DFT results

Compound	Symmetry	Method	Bulk modulus [GPa]
Ag5F7	P-1	r²SCAN	65
LaMg4In15	P4/mmm	r²SCAN	47